Simulation summary

Crystal; Functional; Result
film of YH2(111) on cubic ZrO2(111); r²SCAN+rVV10; "shortest film–substrate distance 2.20 Å; interface dipole (ID) -0.560 eV"
film of ScTe(10-11) on BAs(110); r²SCAN+rVV10; "shortest film–substrate distance 2.24 Å; interface dipole (ID) -1.46 eV"
film of ScAl3(111) on ZrSe2(0001); r²SCAN+rVV10; "shortest film–substrate distance 2.71 Å; interface dipole (ID) -0.874 eV"
R-3m Pt3Te4(0001) on R-3m NaLuS2(0001); r²SCAN+rVV10; "shortest film–substrate distance 3.24 Å; interface dipole (ID) 1.58 eV"
film of Pt(110) on MgSc2S4(110); r²SCAN+rVV10; "shortest film–substrate distance 2.26 Å; interface dipole (ID) 0.737 eV"
Pm-3m HfRu(110) on F-43m BAs(110); r²SCAN+rVV10; "shortest film–substrate distance 2.26 Å; interface dipole (ID) -0.252 eV"
film of ScAl3(100) on MgSe2(100); r²SCAN+rVV10; "shortest film–substrate distance 2.43 Å; interface dipole (ID) -1.53 eV"
film of NiAl(110) on cubic ZnS(110); r²SCAN+rVV10; "shortest film–substrate distance 2.27 Å; interface dipole (ID) 0.241 eV"
film of Pt(111) on RbLaO2(10-14), lattice match 3; r²SCAN+rVV10; "shortest film–substrate distance 2.02 Å; interface dipole (ID) 2.92 eV"
film of Pd(111) on B6As(10-11), lattice match 2; r²SCAN+rVV10; "shortest film–substrate distance 2.11 Å; interface dipole (ID) -0.402 eV"
film of YGe3(010) on GaAs(110); r²SCAN+rVV10; "shortest film–substrate distance 2.81 Å; interface dipole (ID) -2.11 eV"
film of Gd3BiO3(100) on Si(100); r²SCAN+rVV10; "shortest film–substrate distance 1.77 Å; interface dipole (ID) -2.15 eV"
film of Pt2Si(100) on hexagonal ZnS(10-10); r²SCAN+rVV10; "shortest film–substrate distance 2.44 Å; interface dipole (ID) 0.144 eV"
film of YP(100) on Ag2GeO3(001); r²SCAN+rVV10; "shortest film–substrate distance 2.11 Å; interface dipole (ID) -1.79 eV"
film of NbB(010) on InP(110); r²SCAN+rVV10; "shortest film–substrate distance 2.05 Å; interface dipole (ID) -0.867 eV"
film of PtSi(011) on BaZnO2(0001), lattice match 2; r²SCAN+rVV10; "shortest film–substrate distance 1.64 Å; interface dipole (ID) 2.39 eV"
film of Fe(100) on Zn2SnO4(010) [spinel (110)]; r²SCAN+rVV10; "shortest film–substrate distance 1.86 Å; interface dipole (ID) -0.380 eV"
Fm-3m Pt(100) on I-4 ZnAl2Te4(100); r²SCAN+rVV10; "shortest film–substrate distance 2.41 Å; interface dipole (ID) 0.353 eV"
P63/mmc Mo2GaC(0001) on P4bm Ba2TiSi2O8(110); r²SCAN+rVV10; shortest film–substrate distance 2.07 Å
film of Pd(100) on WO3(001); r²SCAN+rVV10; "shortest film–substrate distance 2.11 Å; interface dipole (ID) -1.30 eV"
Fm-3m Al(100) on P4/nmm CaHI(001); r²SCAN+rVV10; "shortest film–substrate distance 3.67 Å; interface dipole (ID) 0.260 eV"
film of PdSi(011) on BAs(111)B; r²SCAN+rVV10; "shortest film–substrate distance 2.08 Å; interface dipole (ID) -0.135 eV"
film of Na(100) on IrAs3(100); r²SCAN+rVV10; "shortest film–substrate distance 2.81 Å; interface dipole (ID) -2.68 eV"
film of Er(0001) on cubic HfO2(111); r²SCAN+rVV10; "shortest film–substrate distance 2.16 Å; interface dipole (ID) 0.170 eV"
film of NbAs(101) on Zn2SnO4(010) [spinel (110)]; r²SCAN+rVV10; "shortest film–substrate distance 1.81 Å; interface dipole (ID) 0.0561 eV"
film of V3B4(001) on cubic CdS(100); r²SCAN+rVV10; "shortest film–substrate distance 2.14 Å; interface dipole (ID) -1.92 eV"
film of NbRh3(110) on ZrSe3(001); r²SCAN+rVV10; "shortest film–substrate distance 2.47 Å; interface dipole (ID) -0.447 eV"
film of Sc3InN(100) on Ba2ZnAs2(110), lattice match 2; r²SCAN+rVV10; "shortest film–substrate distance 2.70 Å; interface dipole (ID) 1.96 eV"
film of Ag(111) on cubic ZnS(111)A; r²SCAN+rVV10; "shortest film–substrate distance 2.73 Å; interface dipole (ID) 0.307 eV"
film of TiN(100) on MgTa2O6(100); r²SCAN+rVV10; "shortest film–substrate distance 2.07 Å; interface dipole (ID) -2.04 eV"
film of LaRh2(110) on CeO2(110); r²SCAN+rVV10; "shortest film–substrate distance 2.16 Å; interface dipole (ID) 0.322 eV"
film of YB4(110) on PrSF(001); r²SCAN+rVV10; "shortest film–substrate distance 2.64 Å; interface dipole (ID) -1.68 eV"